Computed values

Compound & Space group & Case & Functional & Remark & Result & experiment \\
\hline
MgS2 & R-3m, #166 & +1.5% [0001]/[1-100] shear strain & DFT (PBEsol) & doubtful & static εr 9 & - \\
BN & P-6m2, #187 & - & rev-vdW-DF2 & - & effective mass of electrons 0.84 m0 & - \\
tetragonal BaTiO3 & - & (001) biaxial strain, ε = +2% & DFT (PBEsol) & - & computed band-gap energy 1.8 eV & BaTiO3 (P4mm): band gap = 3.2 eV (undoped) \\
ScAl3O6 & R3, #146 & - & MACE-MPA-0 (machine-learned potential) & - & volume per atom 10 Å^3/atom & - \\